Calculated properties

## VMoO5 (P4/n), F substituting for O (1-fold site), 10% F
optB88-vdW results
total spin moment per cell: 3 Bohr magnetons
maximum atom-resolved spin moment: 1.768 Bohr magnetons

## PdCoNiRhO₆ (R3, rhombohedral)
DFT-PBEsol results
average volume per atom: 9.7 Å3/atom

## CaMn₂Bi₂(010) (P2₁/m, monoclinic), thickness t = 4.0 Å
DFT-HSE06 results
remark: not the ground state; doubtful
work function: 3.99 eV

## RuNiCu (Imm2), (010) surface, 7.2 Å film
MACE-MPA-0 (machine-learned potential) results
surface energy: 2.02 J/m2